{"formula": "Mn3Pb", "sg": "Pm-3m", "xc": "HISS", "remark": "not the ground state", "elastic stiffness coefficient c44 [GPa]": 23.31, "largest single-site spin moment (m_max) [μ_B]": 4.629, "Voigt-Reuss-Hill Poisson ratio ν_VRH": 0.267}
{"formula": "LaScAsTe", "sg": "R3m, no. 160", "xc": "LAK", "density of states within about 0.2 eV of the Fermi energy [states/eV per atom]": 0.684, "mean Fermi speed [10⁵ m/s]": 2.840}